{"compound": "Ni substituting for Mo at the coincidence interface of tetragonal MoSi2(110) with Ti-terminated TiN(111)", "system": "one solute atom per 0.71 nm², matched at 4:9 surface cells, rotated by 0.1°, TiN strained by 0.9% and 0.6%", "method": "r2SCAN", "remark": "not checked against measurements; an idealized interface, with no sites tried inside the TiN; the conductor would break within itself first", "free surface segregation energy, bulk MoSi2 substitutional site → MoSi2 fracture surface (negative when surface-bound) [eV]": -2.89}
{"compound": "a-In–Ga–Zn–O with cation ratio In:Ga:Zn = 3:2:1", "system": "Ga atom (bonded to 4 O and 1 H; to 5 O without the defect; 1.87 Å from the defect) at an O vacancy holding two H (charge 0; as two H on metals; the missing O was bonded to 3 In and 1 Ga; nearest metals In at 2.1 Å, Ga at 2.2 Å, In at 2.4 Å, In at 2.4 Å and Ga at 3.7 Å)", "method": "HSE06 on r2SCAN geometries", "remark": "such values missed their lab check; a learned potential made the glass", "⁷¹Ga quadrupole coupling constant (C_Q) [MHz]": 20.8}
{"compound": "clean β-Si3N4(10-10) slab", "system": "surface N atom (bonded to 3 Si; 2.0 Å below the adsorbate-free surface's top heavy atom) beside reacted ZrCl4 (split into Cl2Zr (on N and Si) and 2 × Cl (on Si)), adsorbed at a surface density of 0.76 × 10¹⁴ per cm²", "method": "r2SCAN on r2SCAN+rVV10 geometries", "remark": "other products may be lower", "Bader effective charge of nitrogen in the ground state [e]": -2.30, "Bader charge of N with the core hole (hole charge included) [e]": -1.73}
{"compound": "MgZnO2 (Pmc21) with Ce on 6.25% of the Mg sites (1.3×10²¹ cm⁻³)", "system": "ordered alloy, periodic array of neutral dopants, at the undoped r2SCAN lattice, no spin-orbit coupling", "method": "LAK on r2SCAN geometries", "remark": "the same calculation in HSE06 missed its lab check", "shift of the absorption onset to higher energy on filling the rigid bands of the undoped host with as many electrons [eV]": 1.094, "optical effective mass of the undoped host in the rigid-band approximation at the same electron concentration [mₑ]": 0.505, "unscreened Drude plasma frequency of the pure host with equivalent rigid-band electron doping [eV]": 1.90}
{"compound": "S adatom on Cu(110)", "method": "RPBE", "remark": "the same calculation in r2SCAN+rVV10 missed its lab check on barriers", "adatom migration barrier for hopping in the most favourable direction [eV]": 0.336, "E_a for hopping along the second-fastest diffusion direction [eV]": 0.754}
{"compound": "isolated slab with 5 metal-atom layers built from bulk P42/nmc HfO2 in the (101) orientation", "system": "indexed with a = 3.6 Å, b = 3.6 Å, c = 5.2 Å, coverage of 4 H2O per 45 Å² on each surface", "method": "r2SCAN+rVV10", "remark": "this method missed its lab check; the bare film is only metastable; it may have no barrier to the lower form; only metastable", "average adsorption energy E_ads per H2O molecule, referenced to the clean slab (negative if favourable) [eV]": -1.304}
{"compound": "gas-phase ligand exchange Sc(Me-amd)Cp2 + Si2H6 → ScHCp2 + CH3NC(CH3)N(CH3)SiH2SiH3", "system": "Me-amd: N,N'-dimethylacetamidinate", "method": "ωB97X-D3(BJ)", "ΔS_TS (298 K, 1 bar, singlet, step 1 of 2, vs. separated reactants) [J/(mol K)]": -216.8, "ZPE contribution to ΔH‡ referenced to infinitely separated reactants (singlet channel, step 1 of 2) [kJ mol⁻¹]": 14.7}
{"compound": "2×1-reconstructed silicon (100) surface with each dimer capped by one NH2 and one H, every NH2 at the same end along the row", "system": "reaction N-H* + AlCl3 → N-AlCl2* + HCl (first ligand exchange), cell area 1.18 nm²", "method": "RPBE//r2SCAN+rVV10", "remark": "r2SCAN+rVV10 missed its lab check on barriers; the saddle may be that of another motion", "activation barrier, largest rise from a minimum to a saddle [eV]": 1.07, "TS energy relative to isolated reactants [eV]": -0.04, "reverse barrier, transition-state energy minus that of an intermediate [eV]": 0.32, "overall energy barrier including desorption (largest rise from any state to a subsequent one) [eV]": 1.07}
{"compound": "reaction Cu(CF3C(O)CC(CF3)O)(vtms)* → Cu(vtms)* + CF3C(O)CC(CF3)O* on Al/Cu-terminated η2-CuAl(001) (axes b < c < a)", "system": "vtms: vinyltrimethylsilane, SiC5H12", "method": "r2SCAN+rVV10//rev-vdW-DF2", "remark": "this method puts whole depositions too far uphill", "reaction energy relative to isolated adsorbed species, without coadsorbate interactions [eV]": -0.73}
{"compound": "gas-phase protolysis Pt(CH3)CpCl2 + HCl → PtCpCl3 + CH4", "method": "transition-state theory with Eckart tunneling on ωB97M-V//ωB97X-D3(BJ)", "remark": "this method missed its lab check on rates", "log₁₀ reaction probability per collision (100 °C, high-pressure limit)": -27.0, "log₁₀ reaction probability per collision (200 °C, high-pressure limit)": -22.0, "log₁₀ reaction probability per collision (300 °C, high-pressure limit)": -18.8, "log₁₀ reaction probability per collision (400 °C, high-pressure limit)": -16.5}
{"compound": "otherwise H-covered 4H-SiC(11-20)", "system": "reaction SiH3CH3(g) → SiH2CH3* + H* (dissociative adsorption; SiH2CH3 goes to the C atom and H to the Si atom) at two bonded surface atoms (bare Si and bare C), 1.07 nm² cell", "method": "transition-state theory on rev-vdW-DF2//r2SCAN+rVV10", "remark": "r2SCAN+rVV10 missed its lab check on barriers", "log10(r/s⁻¹) per free site from the gas at 1 Torr and 1100 °C": 2.4, "log10(r/s⁻¹) per free site from the gas at 1 Torr and 1350 °C": 2.4, "log10(r/s⁻¹) per free site from the gas at 1 Torr and 1600 °C": 2.4, "common logarithm of the rate coefficient in s⁻¹ for reaction from the adsorbed state at T = 1100 °C": 10.5, "common logarithm of the rate coefficient in s⁻¹ for reaction from the adsorbed state at T = 1350 °C": 10.7, "common logarithm of the rate coefficient in s⁻¹ for reaction from the adsorbed state at T = 1600 °C": 10.8}
{"compound": "vapor-phase conversion of RuH(O)F3 and SiH4 into RuH2(O)F2 and SiH3F by exchange of ligands", "method": "transition-state theory with Eckart tunneling on PW6B95-D3(BJ)//ωB97X-D3(BJ)", "remark": "not checked against measurements; a species has a lower, rearranged form", "log₁₀ of the second-order rate constant (cm³ molecule⁻¹ s⁻¹) in the infinite-pressure limit at 100 °C": -20.5, "log₁₀ of the second-order rate constant (cm³ molecule⁻¹ s⁻¹) in the infinite-pressure limit at 200 °C": -19.0, "log₁₀ of the second-order rate constant (cm³ molecule⁻¹ s⁻¹) in the infinite-pressure limit at 300 °C": -18.0, "log₁₀ of the second-order rate constant (cm³ molecule⁻¹ s⁻¹) in the infinite-pressure limit at 400 °C": -17.3}
{"compound": "ZrSi2", "space_group": "Cmcm, no. 63", "system": "Ar bound to the Si vacancy, lowest-energy Si site, Ar coordinated by 12 Si and 4 Zr", "method": "r2SCAN", "remark": "rough, from a coarse k-mesh", "relaxation volume ΔV_rel [Å^3]": 14.0}
{"compound": "amorphous Ga-Zn oxide (Ga:Zn = 1:1)", "system": "Ga atom (neighbours O at 1.84, 1.84 and 1.86 Å; H at 1.61 Å; nearest metal Zn at 2.85 Å; 1.52 Å from the defect) at an O vacancy holding one H (charge +1; as H on metal; the missing O was bonded to 2 Ga and 1 Zn; nearest metals Ga at 1.5 Å, Ga at 2.1 Å, Zn at 2.3 Å, Ga at 3.3 Å and Ga at 3.4 Å)", "method": "LAK on r2SCAN geometries", "remark": "such values missed their lab check; a learned potential made the glass", "⁷¹Ga quadrupole coupling constant (C_Q) [MHz]": -11.5, "η_Q": 0.61}
{"compound": "Ta4N5", "space_group": "I4/m, no. 87", "system": "interstitial fluorine, energetically preferred site, F with 6 N and 3 Ta neighbors", "method": "r2SCAN", "energy quantum of the softest of the three localised fluorine vibrations with the host held fixed [meV]": 35, "F vibrational energy ħω (middle of three modes, frozen host lattice) [meV]": 51, "highest vibrational mode energy ħω of F (host atoms fixed) [meV]": 61}
{"compound": "bixbyite In2O3", "space_group": "Ia-3, no. 206", "system": "defect pair of a molybdenum atom occupying an indium lattice site and an oxygen interstitial, charge +1, C1 symmetry, local vibrational mode: the 6th highest of 6, mostly of atoms other than the defect's O, in a phonon gap", "method": "r2SCAN", "mode kinetic energy fraction on In at 2.21 Å from the defect's O": 0.04, "normalised kinetic energy distribution (KED) weight in the mode for a neighbouring O atom 2.40 Å away from the defect's O": 0.02}